| compound | symmetry | system | method | dissolution energy of rhodium [eV] | solution energy of Rh at the solubility limit [eV] | change in supercell volume due to one Rh atom [Å^3] |
|---|---|---|---|---|---|---|
| Co8Ga | I4/mmm, #139 | dilute Rh solute | r²SCAN | -0.08 | 1.00 | 1.5 |
| C49 titanium disilicide | Cmcm, #63 | dilute Rh solute | r²SCAN | -0.75 | 0.91 | 1.4 |
| Ti3Si | P63/mmc | dilute Rh solute | r²SCAN | -1.33 | 0.67 | 1.5 |